Simulation summary

Compound & Space group & Functional & Result \\
\hline
Tl₄SiS₄ & Cc, #9 & hybrid DFT (HSE06) & electronic permittivity 7.00; refractive index 2.65; birefringence 0.127; reflectance below the gap 0.204; electronic polarisability 38.6 Å³ per formula unit \\
ScPSe₂S₂ & P1̄, #2 & r²SCAN and r²SCAN+rVV10 & electronic permittivity 6.25; ionic permittivity 3.18; refractive index 2.50; birefringence 0.478; reflectance below the gap 0.184; electronic polarisability 21.6 Å³ per formula unit \\